We ran ωB97M-V/SMD//B3LYP-D4 on the aqueous cleavage of the Ti-N bond of Ti(NH2)3-NHTi(NH2)3 (a cluster model of a nitrogen-rich nitride of Ti) by HCl (3 further explicit waters, etchant at 1 mol/L, its parts already together, direct path with no adduct) (remark: this method missed its lab check; the change with temperature is unreliable; the metal has fewer neighbors than in many solids, so may react far more easily than its film; the metal may hold too few waters; ωB97M-V's barriers on metals are below measured ones; forms with a further bridge, which can be much lower, were left out) and found that its effective activation Gibbs energy at 80 °C (maximum rise above the lowest preceding minimum, reactants included) is 58.5 kJ/mol and its decadic logarithm of the Eyring–Polanyi rate per bond in s⁻¹ at 80 °C with the pre-formed etchant complex at 1 mol dm⁻³ is 4.2.
We ran ωB97M-V/SMD//B3LYP-D4 on the aqueous cleavage of the Si-N bond of Si(NH2)3-NHBH2 (a cluster model of SiBN) by HF2⁻ (3 further explicit waters, etchant at 1 mol/L, associative path) (remark: this method missed its lab check; the change with temperature is unreliable; probably overstates the barrier, as another protonated group would leave first; a lower path may exist; ωB97M-V's Si-N barriers are far below those from measured etch rates) and found that its effective activation Gibbs energy at 80 °C (maximum rise above the lowest preceding minimum, reactants included) is 88.4 kJ/mol and its log10 of the per-bond transition state theory rate in s⁻¹ at 80 °C in 1 M etchant is -0.2.
When the aqueous cleavage of the Si-O bond of Si(OH)2-O in the ring Si(OH)2O(Si(OH)2O) (a cluster model of strained SiO2) by F⁻ (3 further explicit waters, etchant at 1 mol/L, associative path) is calculated with ωB97M-V/SMD//B3LYP-D4 (remark: this method missed its lab check; the change with temperature is unreliable), the effective activation Gibbs energy at 80 °C (maximum rise above the lowest preceding minimum, reactants included) is 32.6 kJ/mol and the log10 of the per-bond transition state theory rate in s⁻¹ at 80 °C in 1 M etchant is 8.1.
When aqueous-phase Si–N bond scission by F⁻/NH₄⁺ in the SiN_x model cluster Si(OH)₃-NHSiH₃ (3 further explicit waters, etchant at 1 mol/L, its parts already together, associative path) is calculated with ωB97M-V/SMD//B3LYP-D4 (remark: this method missed its lab check; the change with temperature is unreliable; ωB97M-V's Si-N barriers are far below those from measured etch rates), the effective activation Gibbs energy at 80 °C (maximum rise above the lowest preceding minimum, reactants included) is 50.0 kJ/mol and the decadic logarithm of the Eyring–Polanyi rate per bond in s⁻¹ at 80 °C with the pre-formed etchant complex at 1 mol dm⁻³ is 5.5.